DFT results

We ran PBEsol on the (110) surface of CoNi4Al5 in P4/mmm (8.0 Å film) and found that its work function φ is 4.81 eV. We ran rSCAN on Ca_Li^{0} in LiCaN in Pnma, no. 62 (24 atoms per supercell, pure elements as reference) (remark: doubtful: it includes the strain energy of another functional's geometry) and found that its formation energy E_f is 1.99 eV. When NbZrCN(110) in P4/mmm, no. 123 (d_slab = 6.7 Å) is calculated with r2SCAN (remark: doubtful: it includes the strain energy of another functional's geometry), the surface energy γ is 1.51 J/m². When the (11-20) surface of InGaZnO4 in R3m (6.7 Å film) is calculated with PBE+D3 (remark: doubtful: it includes the strain energy of another functional's geometry), the surface energy γ is 1.32 J/m². We ran PBE on AlGa3As4 in Pm-3m, no. 221 (remark: doubtful) and found that its near-Fermi-level density of states (DOS, window half-width ≈ 0.4 eV) is 0.469 states/eV per atom. We ran PBE+D3(BJ) on BiSbTe3 in C2/m and found that its mean interatomic distance between antimony and its 6 nearest neighbouring atoms is 3.098 Å. When Ga_Ge in W2GeSi3 in Cm, no. 8 (16.7% Ga-doped) is calculated with PBEsol, the near-Fermi-level density of states (DOS, window half-width ≈ 0.4 eV) is 0.192 states/eV per atom. When a 2D form of MoSSe in P-3m1, no. 164 (thickness of 3 layers) is calculated with PBE+D3(BJ) (remark: doubtful), the electron affinity χ is 4.59 eV. We ran PBE on Vac_H^{0} (next to 1 Fe) in SrMg2FeH8 in P-3m1, no. 164 (calculated in a cell of 36 atoms) and found that its calculated largest eigenvalue gap in the neighborhood of the Fermi level is 0.802 eV and its calculated energy of the lowest unoccupied state relative to the highest occupied state is 0.802 eV. When a (11-20)-cut slab of MgSe (roughly 8 Å in thickness, outermost Se sites occupied by Te) is calculated with r2SCAN, the average nearest-neighbor distance is 2.597 Å, the vertical height h between the lowest and highest atoms is 7.268 Å and the distance from a substituted site to the nearest host atom in the film is 2.708 Å. When InGaN2 in Pmc2_1, no. 26 is calculated with PBE (remark: doubtful: it includes the strain energy of another functional's geometry), the enthalpy of formation is -0.16 eV/atom. We ran PBEsol on La2Al2I(11-20) in P6_3/mmc, no. 194 (d_slab = 8.7 Å) and found that its average nearest-neighbor distance is 2.953 Å, its slab thickness d between the centres of the outermost atoms is 6.817 Å and its shortest interatomic contact is 2.546 Å. We ran r2SCAN on BeHgZnTe3(010) in Cm, no. 8 (d_slab = 4.3 Å) and found that its valence band maximum below the vacuum level is 5.56 eV. We ran PBEsol on IrCu5(100) in C2/m, no. 12 (d_slab = 18.8 Å) and found that its near-Fermi-level density of states (DOS, window half-width ≈ 0.2 eV) is 0.552 states/eV per atom. When In2Ga3P2As3(010) in Imm2, no. 44 (d_slab = 6.1 Å) is calculated with LAK (remark: doubtful: it includes the strain energy of another functional's geometry), the surface energy γ is 0.76 J/m². When HfZrN2(100) in Pmmn, no. 59 (d_slab = 4.7 Å) is calculated with PBEsol, the average nearest-neighbor distance is 2.096 Å, the slab thickness d between the centres of the outermost atoms is 3.035 Å and the shortest interatomic contact is 2.035 Å. When LaYI6 in R3, no. 146 is calculated with PBE+D3(BJ), the enthalpy of formation is -1.79 eV/atom. We ran PBE on a 2D form of Hf2TaNbSe8 and found that its enthalpy of formation is -1.04 eV/atom. We ran PET-OMat-S (machine-learned potential) on YSc2N3 in Immm, no. 71 and found that its mean atomic volume is 12.6 Å3/atom. We ran LDA on HgSbTe2 in P-6m2, no. 187 and found that its enthalpy of formation is 0.13 eV/atom. When a (100)-cut slab of NaHS (about 11 Å thick, orientation given in the ordered crystal's axes, with lithium in place of the outermost sodium) is calculated with HSE06@PBE, the calculated Eg is 4.22 eV. We ran LDA on RbKAl2F8 in Cmmm, no. 65 (remark: doubtful) and found that its directionally averaged hole effective mass (harmonic mean) is 3.247 m₀. We ran PBE0@PBE on Sn_Si^{0} in Sn3SiC4 in P-43m, no. 215 (calculated in a cell of 32 atoms) and found that its calculated largest eigenvalue gap in the neighborhood of the Fermi level is 2.866 eV and its calculated energy of the lowest unoccupied state relative to the highest occupied state is 2.866 eV. When Pb_Sb in Hf3Sb in P6_3/mmc, no. 194 (1 out of 6) is calculated with MACE-MPA-0 (machine-learned potential), the substitution energy is 0.97 eV.